| Formula | Symmetry | Theory | Result |
|---|---|---|---|
| K$_2$MgSi$_3$O$_8$ | P1 | DFT (r2SCAN) | m$_h$* along [10$\bar{1}$] 9.4 m0 |
| KNaPdCl$_6$ | P312 | r2SCAN+rVV10 | ab-plane hole mass 8.0 m0; m*$_h$,∥c 4.0 m0 |
| C$_{12}$H$_{14}$N$_2$NiO$_4$ | C2/c | r2SCAN+rVV10 | hole effective mass along the b axis 10 m0; m*$_h$,∥c 22 m0 |
| Ba$_4$Fe$_2$S$_4$I$_5$ | I4/m | r2SCAN+rVV10 | ab-plane hole mass 19 m0; m*$_h$,∥c 9.3 m0 |